We ran DFT (r2SCAN) on SrAl2As2O7 in R32 and found that its atomic volume is 15 Å³/atom.

In experiments on Bi2GeTe4 (R-3m), the band gap is 0.18 eV. When Bi₂GeTe₄ in No. 166 is calculated with hybrid DFT (HSE06), the calculated energy band gap is 1.0 eV.

Experimentally, Li2SO4·H2O (P21) has a density of 2.06 g/cm³ (given as specific gravity). We ran DFT (r2SCAN) on Li₂SO₄·H₂O in No. 4 and found that its crystallographic density D_x is 2.08 g/cm³, its ΔE vs. competing phases is -2 meV per atom and its cohesive energy is 4.24 eV/atom.

When SnVO₄ in No. 65 is calculated with PET-OMat corrected by r²SCAN, by classical dynamics, the mean linear thermal expansion coefficient from 300 to 1200 K by molecular dynamics with a DFT-corrected potential is 8.7 10⁻⁶/K.

When ZnBe₃O₄ in No. 121 is calculated with DFT (r2SCAN), the calculated energy band gap is 5.2 eV.

We ran DFT (r2SCAN) on HfTa₃C₄ in No. 221 and found that its G-modulus is 228 GPa and its Young's modulus is 551 GPa.

We ran DFT (r2SCAN) on SnNbS₂ in No. 194 and found that its heat of formation is -1.0 eV/atom.

When Li4CdO3 in R-3m is calculated with derived from AFQMC on cohesion (with the RPA's size correction), the electron correlation contribution to the cohesive energy is 1.41 eV/atom.

We ran hybrid DFT (HSE06) on BaSbO₂I in No. 63 and found that its calculated E_g^dir is 3.65 eV.

When the (0 0 1) surface plane of La₂Cu₆P₅ in No. 139 is calculated with DFT (r2SCAN), the γ_surf is 1.0 J m⁻².

We ran DFT (r2SCAN) on Eu₃Pd₃ZnAs₄ in No. 47 and found that its bulk modulus B is 83 GPa.

We ran r²SCAN+rVV10 on the (100) surface of Sr2HfS4 in Pbca and found that its γ_surf is 0.7 J m⁻².

When K4ZnP2 in R-3m is calculated with LAK, the calculated E_g^dir is 1.48 eV.

When MgInGaO₄ in No. 74 is calculated with the RPA on the bulk modulus (on r²SCAN's orbitals), the bulk modulus K calculated within the RPA is 177.7 GPa.

When InSbSe₂ in No. 166 is calculated with r²SCAN+rVV10, the atomic volume is 27 Å³/atom.

We ran r²SCAN+DMFT at 600 K with a fixed double counting, paramagnetic on MgMnGe in P-62m (double counting: fixed, bands: r2scan, kelvin: 600) and found that its PM-state E_gap (DMFT) is 0.0 eV, its maximum persistent local magnetic moment along one axis in the paramagnetic state (DMFT) is 3.15 μB and its largest DMFT instantaneous on-site magnetic moment (z component) is 3.38 μB.

We ran DFT (r2SCAN) on ZnAlAsS in No. 160 and found that its atomic volume is 21 Å³/atom.

When the (110) surface of CaHg8 in I4/mmm is calculated with DFT (r2SCAN), the γ_surf is 0.3 J m⁻².

When orthorhombic Cd₂SnO₄ is calculated with DFT (r2SCAN), the bulk modulus B is 156 GPa.

We ran HSEsol on K2MgSiSe4 in I-42m and found that its calculated E_g^dir is 3.70 eV, its calculated band gap with SOC is 3.69 eV, its crystallographic density D_x is 3.59 g/cm³ and its ΔE vs. competing phases is 6 meV per atom.

When Ca5Si2N6 in C2/m is calculated with hybrid DFT (HSE06), the calculated E_g^dir is 3.76 eV.

When Li₂SnF₆ in No. 162 is calculated with r²SCAN+rVV10, the net magnetization is 0.0 μ_B/atom.

We ran DFT (r2SCAN) on SrZrF6 in Cmme and found that its net magnetization is 0.0 μ_B/atom.

We ran DFT (r2SCAN) on the (112) surface of Ir3Ge in I4/mcm and found that its work function Φ is 5.0 eV.

We ran DFT (r2SCAN) on the (1 0 4) surface plane of ThCr2Si2-type ScCo₂Si₂ (spin polarization neglected) and found that its γ_surf is 2.1 J m⁻².

We ran AFQMC on cohesion (against r²SCAN) on NaMgBO3 in C2/c and found that its AFQMC correction to the cohesive energy is -0.04 eV/atom.

When NaAlTe₂ in No. 140 is calculated with hybrid DFT (HSE06), the calculated E_g^dir is 2.03 eV.

Measurements on CdSnP2 (I-42d) find a band gap of 1.17 eV (chalcopyrite, 298 K, direct). We ran hybrid DFT (HSE06) on CdSnP₂ chalcopyrite and found that its calculated E_g^dir is 1.20 eV.

We ran hybrid DFT (HSE06) on Th₃As₂N₂ in No. 12 and found that its calculated energy band gap is 0.9 eV.

We ran DFT (r2SCAN) on MgZr₂H₆ in No. 166 and found that its bulk modulus B is 101 GPa.

We ran the RPA on formation and cohesion (on r²SCAN's orbitals) on CrTiTe₄ in No. 12 (remark: from hcp Ti) and found that its E_f (RPA) is -0.53 eV/atom.

When cubic perovskite SrNbO3 in Pm-3m is calculated with DFT (r2SCAN), the bulk modulus B is 190 GPa.